[DFT-r2SCAN] MgAlF6 (space group Fm-3m): L* = 14, CIELAB a* = -10, b* coordinate in CIELAB colour space = 20, CIELAB chroma = 22